| Formula | Space group | Case | Method | Remark | Surface energy [J/m2] |
|---|---|---|---|---|---|
| Li6Sr5(131) slab | Cmmm | - | r2SCAN meta-GGA | - | 0.40 |
| Mg3Fe8Cd | R3m | (10-17) surface | r2SCAN meta-GGA | - | 1.66 |
| Cu2ZnGeSe2S2(120) slab | Pmn21 | - | r2SCAN meta-GGA | - | 0.28 |
| In2BiSb | I-42d | (001) surface | r2SCAN+rVV10 | - | 0.57 |
| OsSbSe(010) slab | P21/c | - | r2SCAN+rVV10 | - | 1.45 |
| MgSi2 | P4332 | (110) surface | r2SCAN meta-GGA | perhaps lowered by a distortion | 0.43 |
| ScRhSi2(211) slab | Pnma | - | r2SCAN meta-GGA | - | 1.63 |
| Hf3Zr | P63/mmc | (11-20) surface | r2SCAN meta-GGA | - | 1.93 |
| Li3TbP2(01-11) slab | P-3m1 | - | r2SCAN meta-GGA | - | 0.74 |
| cubic GaMo4S8(100) slab | - | - | r2SCAN meta-GGA | - | 0.47 |
| Sr2La2MgZr3O12 | P1 | (010) surface | r2SCAN meta-GGA | - | 1.36 |
| LaPd3Se4(210) slab | Pm-3n | - | r2SCAN meta-GGA | - | 0.77 |